Simulation summary

Q: What does HSE06 give for GaAl3N4 [C2/m]?
A: The average distance from Al to its 6 nearest neighbors is 2.029 Å.

Task: estimate the r²SCAN result for Al5Ga3O12 [P1].
Answer: average distance from Al to its 6 nearest neighbors 1.927 Å